First-principles data

HSE06 gives a Zn-for-Al substitution neighboring a Hf-for-Al substitution in AlN (charge -1, spin 1/2, about Cs symmetry, nucleus: N with 3 Al at 1.87 to 1.89 Å and 1 Hf at 2.13 Å, 2.13 Å from the atom with the most spin) (remark: rough, as it's sensitive to the k-mesh) a ¹⁴N isotropic hyperfine coupling constant of 5.81 MHz and a ¹⁴N anisotropic hyperfine constant b (A∥ = a + 2b) of 1.30 MHz.